{"formula": "Si0.5Ge0.5(100)-(2×1):H surface (initially one H per dimer atom) with HF added at a coverage of 2.4 nm⁻²", "case": "recoil ejection of F from the surface, F recoil perpendicular to and away from the surface, outermost site, 1 F–Si surface bond, cell area 1.22 nm², 0 K", "xc": "r2SCAN molecular dynamics", "remark": "not checked against measurements", "outward kinetic energy left to the F3Si once it has escaped (estimated after a recoil of 6.31 eV) [eV]": 0.30, "outward kinetic energy left to the F3Si once it has escaped (estimated after a recoil of 7.817 eV) [eV]": 0.77, "outward kinetic energy left to the F3Si once it has escaped (estimated after a recoil of 8.7 eV) [eV]": 0.49, "outward kinetic energy left to the F once it has escaped (estimated after a recoil of 9.178 eV) [eV]": 0.09, "outward kinetic energy left to the F once it has escaped (estimated after a recoil of 9.683 eV) [eV]": 0.98}